Computed values

the reaction CH* → C* + H* on Al-terminated γ-TiAl(110) precovered with 15.3 Al per nm², 1.37 nm² cell
functional: harmonic transition-state theory on rev-vdW-DF2
remark: this method missed its lab check on clean surfaces' barriers
log10 of the forward rate constant in s⁻¹ at 200 °C: -1.8
log10 of the forward rate constant in s⁻¹ at 300 °C: 0.9
log10 of the forward rate constant in s⁻¹ at 400 °C: 2.8
common logarithm of the rate constant of the back reaction in s⁻¹ per site, at 300 °C and unit coverages: -2.6

cubic La$_2$O$_3$ (Ia$\bar{3}$), platinum interstitial ($\mathrm{Pt_{i}}$)
functional: HSE06 hybrid DFT
remark: a lower state may be missing; spin-orbit coupling matters here, and is left out; less sure for a partly filled d or f shell; r2SCAN misplaces the host's 4f levels; the host's gap may be too narrow; the guest may have taken a host atom's site; this method missed its lab check
(0/2−) charge transition level above the VBM: 3.96 eV
(0/2−) charge transition level below the CBM: 0.99 eV

cubic CoSi (P2$_1$3), free-standing (100) slab, 1.75 nm thick,, 32 at. layers, each face Co/Si-term. and cut 0.87 Å above next Co/Si layer, ordered N(ads) on top face, 5.2 at./nm², T = 300 K, I ∥ lower-conductance in-plane <100>
functional: RPBE on rescaled r2SCAN geometries
remark: not checked against measurements; functionals differ widely on its moments
Sharvin conductance per unit width with E$_F$ shifted by -0.2 eV: 4.82 G₀/nm
Sharvin conductance per unit width with E$_F$ shifted by -0.1 eV: 3.99 G₀/nm
Sharvin conductance per unit width with E$_F$ shifted by +0.1 eV: 3.51 G₀/nm
Sharvin conductance per unit width with E$_F$ shifted by +0.2 eV: 3.78 G₀/nm

amorphous SiO$_2$ with 4.1 OH/nm², band of the bend of OH bonded to Si (mixed with the motion of the slab's own bonds; the 3rd highest in wavenumber of 3 such; 2 modes per cell) at the reacting site after the step O-H* + O-MoOCl3* → (O)2MoOCl2* + HCl (earlier: MoOCl4 binds at O-H and loses Cl as HCl), A$_{cell}$ = 1.5 nm²
functional: rev-vdW-DF2
remark: such values missed their lab check in r2SCAN+rVV10; one small patch, and a learned potential made the glass; the product may have lower forms
intensity-weighted band centre (harmonic): 840 1/cm

bare m-ZrO$_2$($\bar{1}$11) surface, O atom (bonded to C, and to Zr of the surface; O-C 1.16 Å, O-surface Zr 2.49 Å; one of 2 alike) of intact adsorbed dicobalt hexacarbonyl tert-butylacetylene, coverage 0.75 × 10¹⁴ cm⁻²
functional: r2SCAN on r2SCAN+rVV10 geometries
remark: at best metastable, as a reacted form is lower; less sure, as electrons probably drifted into a level that the hole pulls down
Bader charge on O in the core-hole state, including the charge of the hole: -0.75 e
number of electrons gained by the adsorbate on core-hole formation from Bader analysis, which overestimates the charge transfer: 0.13

single Ge vacancy in the near-interface region of Al$_2$O$_3$ on (001)-oriented Ge, Ge region, 3.3 Å from its upper (001) boundary with Al$_2$O$_3$ (interface no. 1), 4 Ge in the site's first coordination shell
functional: HISS
remark: one site in one model; includes a wider rearrangement of the stack; the defect moves or rebonds away from this site; its rebonding leaves an atom further out short of a bond; not converged with the cell's size; a charge may be bound only by the small cell; the same calculation in HSE06 missed its lab check
defect effective U parameter centered on charge state 0: 0.71 eV
defect effective U parameter centered on charge state -1: 0.19 eV

orthorhombic HfO$_2$ (Pca2$_1$), defect pair of fluorine at the oxygen position and an oxygen vacancy ($\mathrm{F_{O}}$–$\mathrm{V_{O}}$), charge 0, spin 1/2, on the O site with 3 Hf at a mean 2.10 Å and the O site with 4 Hf at a mean 2.18 Å, about C1 symmetry, nucleus: Hf with 7 O at 2.04 to 2.27 Å, 3.49 Å from the atom with the most spin
functional: DD-PBE0 on HSE06 geometries
remark: the electron may be partly the host's own
∫(ρ↑ − ρ↓) dV over the atom's Voronoi cell: 0.007 electrons

Si$_3$N$_4$ capped with SiO$_2$, interstitial O (charge 0; 0.5 Å into the amorphous Si3N4 from the interface; nearest its centre are O at 0.0 Å, Si at 1.6 Å and Si at 1.6 Å) in a stack
functional: PBEsol on HSE06 geometries
remark: atoms' shifts narrowly missed their lab check; one small model of the interface
initial-state Si 2p core-level shift (CLS) in binding energy due to the defect for a single atom at 1.6 Å from its centre (lower in value of 2 inequivalent sites there): -0.15 eV
initial-state Si 2p core-level shift (CLS) in binding energy due to the defect for a single atom at 1.6 Å from its centre (higher in value of 2 inequivalent sites there): -0.05 eV
defect-induced initial-state O 1s CLS of a single atom at 2.5 Å from the centre of the defect: -0.36 eV
defect-induced initial-state O 1s CLS of a single atom at 2.6 Å from the centre of the defect: -0.07 eV
defect-induced initial-state N 1s CLS of a single atom at 2.6 Å from the centre of the defect: 0.74 eV
defect-induced initial-state N 1s CLS of a single atom at 2.7 Å from the centre of the defect: -0.32 eV

amorphous indium zinc oxide with an atomic In:Zn ratio of 5:1, O atom (bonded to 3 In and 1 Zn; 3.63 Å from the defect) at an O vacancy (charge +2; the missing O was bonded to 3 In and 1 Zn; nearest metals In at 2.2 Å, In at 2.3 Å, Zn at 2.7 Å, In at 2.7 Å and In at 3.4 Å)
functional: r2SCAN meta-GGA
remark: not checked against measurements; a learned potential made the glass; without the cell's charged background, about 0.2 eV higher per unit of positive charge; with the core hole its sign may differ
O 1s BE shift (initial state only) vs. mean O BE of the defect-free film: -0.03 eV
initial-state chemical shift of the O 1s XPS binding energy from the same atom's defect-free value: 0.03 eV

transition state of the gas-phase ligand exchange WH2Cp2 + SiCl4 → WHCp2Cl + SiHCl3, on the singlet potential energy surface
functional: ωB97X-D3(BJ)
forming Si–H bond length: 1.49 angstrom
forming-bond Si-H Mayer BO: 0.70

Ir(acac)(CO)2 adsorbed on Ir(211) precovered with 6.6 CH3 per nm², 1.82 nm² cell, acac: acetylacetonate
functional: rev-vdW-DF2
remark: this method missed its lab check on clean surfaces
binding energy to the surface (negative if bound): -1.48 eV
weakening of adsorption relative to the clean surface (positive if weaker): 2.88 eV

amorphous indium gallium oxide with an atomic In:Ga ratio of 1:5, O atom (bonded to 1 In and 2 Ga; 2.87 Å from the defect) at an O vacancy (charge 0; the missing O was bonded to 3 Ga; nearest metals Ga at 1.4 Å, Ga at 1.7 Å, Ga at 2.8 Å, Ga at 3.1 Å and Ga at 3.3 Å)
functional: LAK on r2SCAN geometries
remark: such values missed their lab check; a learned potential made the glass; includes a lasting rearrangement of the glass
¹⁷O NMR quadrupolar coupling parameter C_Q: 5.71 MHz

Zn on Ga's site with added H near the interface of Si3N4 on the polar faces of GaN, Ga-face GaN(0001)/Si$_3$N$_4$, interface no. 1, 3.5 Å on the GaN side
functional: r2SCAN meta-GGA
remark: one site in one model; its depth differs with its charge; this method missed its lab check
N-H bond length, charge state 0: 1.024 angstrom
harmonic N-H stretch wavenumber, charge state 0: 3376 1/cm
anharmonic N–H stretching frequency, charge state 0: 3217 1/cm
harmonic N-D stretching-mode wavenumber in the 0 charge state: 2467 1/cm
anharmonic N-deuterium stretching vibrational frequency in the 0 charge state: 2382 1/cm

Si$_4$O$_5$N$_2$ layer on the (001) surface of silicon, O vacancy with added NH (charge 0; 0.2 Å into the amorphous Si4O5N2 from the interface; nearest its centre are H at 0.5 Å, N at 0.5 Å and Si at 1.9 Å) in a stack
functional: PBEsol on HSE06 geometries
remark: atoms' shifts narrowly missed their lab check; one small model of the interface
defect-induced initial-state O 1s CLS of a single atom at 3.0 Å from the centre of the defect: 0.03 eV
defect-induced initial-state O 1s CLS of a single atom at 3.1 Å from the centre of the defect: 0.03 eV
mean initial-state Si 2p core-level shift (CLS) in binding energy due to the defect for 3 atoms at 3.3 Å from its centre: 0.11 eV
defect-induced initial-state O 1s CLS of a single atom at 3.3 Å from the centre of the defect: 0.07 eV
defect-induced initial-state Si 2p CLS of a single atom at 3.5 Å from the centre of the defect: -0.01 eV
defect-induced initial-state O 1s CLS of a single atom at 3.6 Å from the centre of the defect: 0.05 eV

Zr(CH3O)(MeCp) adsorbed on Al-terminated D023-ZrAl3(110)
functional: RPBE//rev-vdW-DF2
remark: the same calculation in rev-vdW-DF2 missed its lab check
formation energy referenced to solid Zr and gas-phase CH$_4$, H$_2$O and H$_2$: 5.41 eV

an O vacancy near the interface of amorphous SiO2 on β-Ga2O3(-201), 1.7 Å into the β-Ga2O3 from interface 1, total charge +1, reaction: H in the O vacancy → the vacancy + H on a nearby anion
functional: HISS
remark: one path at one site in one model; an end point may not be fully relaxed; not checked against measurements
E$_a$ (forward): 1.77 eV
E$_{TS}$ − E$_{FS}$: 1.66 eV
ΔE = E$_{final}$ − E$_{initial}$: 0.11 eV